Simulation summary

Q: What does HSE06 ΔSCF on r2SCAN+rVV10 geometries give for a Zr atom (bonded to 4 N, and to F of the surface) of intact adsorbed Zr(NMe2)4 on Si(100)-(2×1) with the dangling bond of every dimer atom saturated by one F (adsorbed at an areal density of 0.85/nm²) (remark: not checked against measurements; at best metastable, as a reacted form is lower; less sure for a transition metal in a compound)?
A: The Zr 3d5/2 BE shift from Zr bonded to 4 N in gaseous Zr(NMe2)4 is 1.22 eV.

Q: What does PBEsol give for Ta_W-N_S in 2H-tungsten disulfide (P63/mmc) (2H phase, experimental lattice parameters, -1 charge state, Cs symmetry)?
A: The ⟨d(N–W)⟩ over 2 W neighbors of the defect N is 2.004 Å.

Task: estimate the r2SCAN result for C_i-Sc_Si in 4H-silicon carbide (at the k site of Si, total magnetic moment 0 μ_B for q = +1 and 1 μ_B for q = 0) (remark: from an extrapolated curve; such barriers missed their lab check, and real ones can be far lower).
Answer: classical thermal barrier for electron capture from the 1D configuration-coordinate model, starting charge state +1 0.30 eV

Q: What does r2SCAN give for an In atom (with a share of the trapped electrons; neighbours O at 2.18, 2.23, 2.24, 2.29 and 2.47 Å; nearest metal In at 2.87 Å; 3.51 Å from the defect) at interstitial H (charge -1; as a hydroxyl; nearest metals Ga at 2.4 Å, In at 2.5 Å, In at 2.7 Å, In at 2.7 Å and In at 2.8 Å) in amorphous indium gallium oxide with an atomic In:Ga ratio of 2:1 (remark: such values missed their lab check, which had only other elements; a learned potential made the glass; metals trap two of the electrons, and in HSE06 such forms are almost never as stable as charge +1; the sign means little, as η is near 1)?
A: The quadrupole coupling constant C_Q of ¹¹⁵In is 196 MHz and the EFG asymmetry parameter η is 0.93.